Calculated properties

zirconium tin selenide ZrSnSe4 (C2/m, no. 12) by r²SCAN+D3(BJ) -> average distance between Se and its 3 nearest neighbours 2.711 Å
MoReS2TeSe (Pm, no. 6), 1:1 superlattice by PBE+D3(BJ) -> average distance between Se and its 3 nearest neighbours 2.543 Å, average distance between Te and its 3 nearest neighbours 2.741 Å